Calculated properties

A 2D sheet of ScTeCl (+1% uniaxial strain along a shortest lattice vector) was studied in DFT (r2SCAN), where its electron effective mass m* equals 0.87 m_0.
A 2D sheet of PdTe₂ was studied in DFT-PBEsol (remark: doubtful), where its electron effective mass m* equals 1.27 m_0.
Mo3WS8 in Imm2 (+1% uniaxial strain along [100]) was studied in DFT (r2SCAN) (remark: doubtful), where its electron effective mass m* equals 0.59 m_0.
ordered Ge₁.₅Si₁.₅N₄ in C2 (+2.4% biaxial strain in the (010) plane, other dimensions held) was studied in PBE+D3(BJ), where its electron effective mass m* equals 0.31 m_0.